Crystal, System, Method, Remark, Binding energy to the surface (negative if bound) [eV]
HfCl4 on clean Cu2O(111), "coverage 0.81 per nm², intact", RPBE-D3//r²SCAN+rVV10, "not checked against measurements; partly dissociated, with a bond stretched by over 18%; the gap nearly closes, so it's sensitive to the cell and method; a bond of the surface opens", -3.38